Simulation summary

BiSbAlS4Cl [Cm] by HSE06+D3(BJ) -> bulk modulus B_0 43 GPa
PtAg₉ [P4/mmm] by DFT-PBEsol -> elastic modulus C33 161.5 GPa, elastic modulus C44 52.34 GPa, ν_VRH 0.361, longitudinal wave speed c_L in a polycrystal 3.951 km/s, transverse sound velocity v_t of the polycrystalline aggregate 1.840 km/s, Debye temperature from elastic wave velocities 242.6 K
GaLaSeS [Pm] by TM -> enthalpy of formation -1.50 eV/atom
PdCuHf₂ [Fm-3m] by DFT-r2SCAN (remark: without LO-TO splitting) -> highest phonon wavenumber at q = 0 (without LO–TO splitting) 138 cm⁻¹
Sb₂Ga₂PAs₃ [Pmm2] by DFT (LDA) -> average DOS within approximately ±0.2 eV of the Fermi level 0.485 states/eV per atom
Bi₂Au₂RbCs₃ [Pm] by DFT-PBEsol -> atomic volume 41.3 Å³/atom
Ni₂Ge [P6₃/mmc], -0.5% biaxial strain in the (11-20) plane by DFT (LDA) -> average DOS within approximately ±0.2 eV of the Fermi level 0.603 states/eV per atom
Zn₅S₄Te [I-4m2] by DFT-r2SCAN -> enthalpy of formation -0.87 eV/atom
SnSrBr₆ [Fm-3m] by DFT-HSE06 -> minimum optical phonon frequency ω_min at the Γ point (imaginary modes negative) -33.42 cm⁻¹
Al₄Nb₂Y [I4/mmm] by mBEEF -> enthalpy of formation -0.47 eV/atom
Mg2CdO3 [P-3m1] by DFT (LDA) -> atomic volume 10.2 Å³/atom
AlLuSi₂O₇ [C2] by BLYP -> enthalpy of formation -3.16 eV/atom
InB₃N₂As₂ [P3m1] by DFT-HSE06 -> enthalpy of formation 0.18 eV/atom
TiSnPtSe6 [P3m1], +3.6% biaxial strain in the (0001) plane by rVV10 -> minimum optical phonon frequency ω_min at the Γ point (imaginary modes negative) 23.35 cm⁻¹
TiZrBe₄ [Immm] by SOGGA -> enthalpy of formation -0.13 eV/atom
Li2AgAsS4 [I-42m] by PBEsol+D3(BJ) -> computed electronic band gap 1.31 eV